HSE06-D3(BJ)//r2SCAN+rVV10 gives the reaction Mg(CH3COO)2* + 2 H* (on O) → Mg vacancy holding 2 H + Mg(CH3COO)2(g) at a top Mg atom (originally bonded to 5 O) on adsorbate-free MgO(100) (simulation cell with a 1.41 nm² cross-section parallel to the surface) (remark: not checked against measurements; a state may be metastable) an E<sub>des</sub> of the etch product of 3.43 eV.
RPBE//rev-vdW-DF2 gives the reaction Hhfac* → hfac* + H* on Rh(111) (Hhfac: hexafluoroacetylacetone (enol), hfac: hexafluoroacetylacetonate) an energy of the activated complex relative to the reactant in the gas phase of 1.08 eV.
r2SCAN on r2SCAN+rVV10 geometries predicts that an O atom (bonded to H and O) of intact adsorbed H2O2 on bare Si(100) in the p(2×2) buckled-dimer reconstruction (adsorption density 0.85 nm⁻²) (remark: at best metastable, as a reacted form is lower; less sure, as electrons probably drifted into a level that the hole pulls down) has a Bader charge of O with the core hole (hole charge included) of -0.46 e and a Bader electrons gained by the adsorbate upon core-hole creation (overestimates the charge transfer) of 0.81.
transition-state theory on PBE0-D3(BJ) gives the gas-phase reaction Ge(OtBu)4 + NH3 → Ge(NH2)(OtBu)3 + tBuOH (remark: not checked against measurements; the barrier from the reactants' complex may be much higher) a log10 of the pseudo-first-order rate constant in s⁻¹ at 100 Pa of co-reactant and 200 °C of -9.2, a log10 of the pseudo-first-order rate constant in s⁻¹ at 100 Pa of co-reactant and 300 °C of -7.1 and a log10 of the pseudo-first-order rate constant in s⁻¹ at 100 Pa of co-reactant and 400 °C of -5.6.
HSE06 on r2SCAN geometries predicts that a Ga atom (neighbours O at 1.83, 1.85, 1.85 and 1.88 Å; nearest metal Ga at 2.81 Å; 2.61 Å from the defect) at interstitial H (charge 0; as H on metal; nearest metals Zn at 1.8 Å, Ga at 2.4 Å, Ga at 2.6 Å, Ga at 3.1 Å and Ga at 3.3 Å) in amorphous In-Ga-Zn oxide (In:Ga:Zn = 1:3:2) (remark: a learned potential made the glass; this method's Ga and In couplings were 30 to 70% too small in two measured radicals; the isotropic part lacks core polarization; this form is never the stable one in HSE06) has an isotropic hyperfine coupling a<sub>iso</sub> of gallium-69 of -23.7 MHz, a ⁶⁹Ga hyperfine tensor principal component with the smallest absolute value of -22.7 MHz, a principal ⁶⁹Ga hyperfine coupling constant of intermediate magnitude of -23.8 MHz and a principal ⁶⁹Ga hyperfine coupling constant of largest magnitude of -24.6 MHz.
r2SCAN+rVV10 on rescaled rev-vdW-DF2 geometries gives a single Ti_Al defect in the first atomic layer of CoAl(110) (Al/Co termination) (remark: the same calculation in rev-vdW-DF2 missed its lab check on pure metals; the slab may have a lower magnetic state) a Ti_Al defect formation energy with chemical potentials from solid Ti and solid Al of 0.10 eV and an E<sub>segr</sub> from a like site at 4.1 Å depth to this site (negative if exothermic) of 0.03 eV.
ωB97M-V//ωB97X-D3(BJ) gives Cl atom loss from gaseous SbHCl<sub>2</sub> to form SbHCl (remark: not checked against measurements) a 0 K bond dissociation energy of 3.27 eV.
PBE0-D3(BJ)//ωB97X-D3(BJ) predicts that the gas-phase dissociative electron attachment e⁻ + GeH2(C2H4) → GeH(C2H4)⁻ + H (remark: not checked against measurements) has a thermodynamic energy threshold E<sub>thr</sub> at 0 K of 1.28 eV.
rev-vdW-DF2 gives Hf substituting for one Ir atom at a depth of 4.4 Å in Ir(111) a height h of Hf above the top atoms of the bare surface of -4.37 angstrom, a displacement Δr of Hf from its nominal lattice site of 0.03 angstrom, a nearest Hf–Ir separation of 2.72 angstrom, a partial charge on Hf from Bader analysis of 1.64 e and a maximum relaxation distance of any host atom of 0.08 angstrom.
HSE predicts that P on Al's site in wurtzite AlN (space group P63mc) (charge -1, spin 1/2, about Cs symmetry, nucleus: P with 2 N at 1.77 Å, part of the defect and with the most spin) (remark: this charge is never the stable one) has a spin-up minus spin-down electron count in the atom's Voronoi cell of 0.502 electrons, an integrated s spin density inside the atomic PAW sphere of 0.028 electrons, a spin-up minus spin-down p occupation in the atom's PAW sphere of 0.300 electrons and a d-projected spin magnetization within the atom's PAW sphere of 0.010 electrons.
transition-state theory on r2SCAN+rVV10 gives RuO4 adsorbed on a full inhibitor layer of trimethoxy(phenyl)silane (bound by SiPh(OMe)3 + H* → SiC8H11O2* + CH4O; 2.1 per nm²) on amorphous SiO<sub>2</sub> surface bearing 4.1 OH groups per nm² (cell footprint 1.45 nm²) (remark: not checked against measurements; one patch of a glass that a learned potential made; the slab has a lower form; with estimated vibrations) an Arrhenius desorption activation energy of the intact molecule at 250 °C of 0.42 eV, a log10 of the prefactor of molecular desorption in s⁻¹ at 250 °C of 15.4, a common logarithm of k<sub>des</sub> in s⁻¹ for the molecularly adsorbed species leaving intact at 150 °C of 10.4, a common logarithm of k<sub>des</sub> in s⁻¹ for the molecularly adsorbed species leaving intact at 250 °C of 11.4 and a common logarithm of k<sub>des</sub> in s⁻¹ for the molecularly adsorbed species leaving intact at 350 °C of 12.0.
DD-r2SCAN + one-dimensional multiphonon theory with HSE06 coupling gives an O-site vacancy in wurtzite zinc oxide (total spin moment of 1 μB in the +1 charge state and 0 μB in the 0 charge state) (remark: one charge is never the lowest (negative U); other routes probably dominate; such values missed their lab check badly, and real capture can be far faster) a direct multiphonon-emission cross section for valence-band hole capture at room temperature, q = 0 of 1.2e-20 cm².
ωB97M-V//ωB97X-D3(BJ) gives the gas-phase dissociation SeMe(CF3)⁻ (in loosely held pieces) → SeMe⁻ + CF3 (remark: not checked against measurements) an energy of dissociation at 0 K of 1.33 eV.
PBE0-D3(BJ)/SMD//B3LYP-D4 with no outer waters gives Br⁻ binding to [AuBr<sub>2</sub>(H<sub>2</sub>O)<sub>2</sub>]⁺ in water (giving [AuBr<sub>3</sub>(H<sub>2</sub>O)] + H<sub>2</sub>O) (remark: the same calculation in ωB97M-V/SMD missed its lab check; the method's mean absolute error on like measurements is 8.8 log units) a common logarithm of the equilibrium binding constant at 25 °C of 20.9.
PBE0-D3(BJ)//ωB97X-D3(BJ) predicts that the ionizing collision of an electron with a free ReOF<sub>5</sub> molecule producing ReF<sub>5</sub> + O⁺ + 2e (remark: not checked against measurements) has a thermodynamic energy threshold E<sub>thr</sub> at 0 K of 18.65 eV.
r²SCAN gives a Zn atom (neighbours O at 1.94, 1.95, 1.96 and 2.09 Å; nearest metal Zn at 2.91 Å; 2.46 Å from the defect) at interstitial H (charge +1; as a hydroxyl; nearest metals Zn at 2.4 Å, Zn at 2.5 Å, Zn at 2.5 Å, Zn at 2.6 Å and Zn at 2.7 Å) in a-In-Zn-O (cation ratio In:Zn = 1:5) (remark: such values missed their lab check; a learned potential made the glass; includes a lasting rearrangement of the glass) an electric quadrupole interaction constant C_Q(⁶⁷Zn) of 17.2 MHz and an EFG asymmetry parameter η of 0.14.
RPBE on rescaled r2SCAN geometries predicts that H in an interstitial position in vanadium aluminum carbide (space group P6<sub>3</sub>/mmc, hexagonal) (preferred site, H chemical potential from H<sub>2</sub>(g)) (remark: not checked against measurements) has an E<sub>sol</sub> (no ZPE) of 0.44 eV and a solution energy E<sub>sol</sub> with r²SCAN ZPE of 0.48 eV.
transition-state theory on r2SCAN+rVV10 (no better than guessing on published processes) gives the initial uptake of tricarbonyl(1,3-cyclohexadiene)ruthenium after the inhibitor acetylacetone (enol) (100 Pa; a layer with a one-molecule gap in each cell wherever it stays) on Ru(0001) (bare) versus SiOCH, represented by methylated amorphous SiO<sub>2</sub> with 2.8 Si–CH<sub>3</sub> and 1.4 OH per nm² (at 10 Pa precursor) (remark: this method missed its lab check on sticking probabilities; first steps on ideal surfaces, not a film's selectivity; one patch of a glass that a learned potential made; the limits are for a further step that takes 1 s or no time; the slab may have a lower form; this approach missed its lab check on selectivity; uptake on Ru(0001) may be too high) a lower limit of the common logarithm of the Ru(0001)-to-SiOCH uptake-rate ratio at 150 °C of 14.6, a lower limit of the common logarithm of the Ru(0001)-to-SiOCH uptake-rate ratio at 250 °C of 13.1, a lower limit of the common logarithm of the Ru(0001)-to-SiOCH uptake-rate ratio at 350 °C of 12.0, an upper estimate of log10 of the uptake rate on Ru(0001) relative to SiOCH at 150 °C of 15.6, an upper estimate of log10 of the uptake rate on Ru(0001) relative to SiOCH at 250 °C of 15.1 and an upper estimate of log10 of the uptake rate on Ru(0001) relative to SiOCH at 350 °C of 13.5.
PBEsol on rescaled r2SCAN geometries gives an unsupported (110) film with a thickness of 2.92 nm, made of tungsten (space group Im-3m, cubic) (13 ML, T = 300 K, I ∥ [1-1-1]) (remark: not checked against measurements) a conductance per unit width in the ballistic limit of 38.3 G₀/nm, an area-specific ballistic conductance G<sub>bal</sub>/A of 1.02 ×10¹⁵ S/m², a conductance per unit cross section relative to bulk in the ballistic limit of 1.07 and a σ/σ<sub>bulk</sub> in the constant relaxation time approximation with τ = τ<sub>bulk</sub> of 0.926.
r2SCAN with HSE06 band edges gives P in an interstitial position in Al<sub>7</sub>InN<sub>8</sub> (space group Cm, monoclinic) (alloy with an ordered atomic arrangement) (remark: a lower state may be missing) a no-phonon line energy for hole trapping by the defect in charge state 0 of 2.27 eV, a structural relaxation energy after a defect of charge 0 captures a hole of 0.70 eV, an average vibrational quantum for hole capture by a center of charge 0 of 75 meV, a lower bound on the HR factor for hole capture at charge 0 of 9.3, a classical barrier height E<sub>b</sub> for nonradiative h⁺ capture at q = 0 of 0.89 eV and a 300 K emission peak width (FWHM) for capture of a VBM hole by the 0 charge state of 0.57 eV.
r²SCAN predicts that an O atom (bonded to 3 In and 1 Zn at 1.93 to 2.15 Å) in amorphous In-Ga-Zn oxide (In:Ga:Zn = 3:1:2) (defect-free, quenched sample 7) (remark: such values missed their lab check; a learned potential made the glass; the sign means little, as η is near 1) has an electric quadrupole coupling constant C_Q of the O-17 nucleus of 0.38 MHz and an EFG asymmetry parameter η of 0.90.
r2SCAN + Boltzmann transport with a constant mean free path predicts that Cu<sub>5</sub>Cs<sub>2</sub>Se<sub>4</sub> (space group Cmcm, orthorhombic) (DFT-r2SCAN optimised structure, a<sub>0</sub> < c<sub>0</sub> < b<sub>0</sub>) (remark: not checked against measurements) has an orbital MR (B ⊥ I, Bλ = 100 T nm, three-axis average) of 2.9 %, an orbital MR (B ⊥ I, Bλ = 1000 T nm, three-axis average) of 69 %, an orbital Δρ<sub>∥</sub>/ρ<sub>0</sub> averaged over three axes at Bℓ = 100 T·nm of 1.3 % and an orbital Δρ<sub>∥</sub>/ρ<sub>0</sub> averaged over three axes at Bℓ = 1000 T·nm of 19 %.
r²SCAN gives an O atom (neighbours Ga at 1.85 Å (which has 4 O), Ga at 1.86 Å (4 O), Zn at 2.00 Å (4 O); 2.83 Å from the defect) at an O vacancy (charge +2; the missing O was bonded to 1 In and 2 Ga; nearest metals In at 2.1 Å, Ga at 2.6 Å, Ga at 2.7 Å, Ga at 2.8 Å and Zn at 3.0 Å) in non-crystalline InGaZnO<sub>4</sub> (remark: not checked against measurements; a learned potential made the glass; includes a lasting rearrangement of the glass; without the cell's charged background, about 0.2 eV higher per unit of positive charge; with the core hole its sign may differ) an initial-state chemical shift of the O 1s binding energy from its mean in the defect-free film of 0.23 eV and an initial-state chemical shift of the O 1s XPS binding energy from the same atom's defect-free value of -0.67 eV.
GGA-PBEsol gives adsorbed atomic S on the (111) surface of Pt (space group Fm-3m) (unreconstructed, with the A step (close-packed, with a square microfacet), on the vicinal (557) surface with terraces 13.6 Å wide, one S per 8.3 Å of step, with S at the step, bonded to 1 Pt of the step's edge) (remark: not checked against measurements; on a coarse k-mesh; may be a saddle) an energy relative to the most stable step site of 2.01 eV.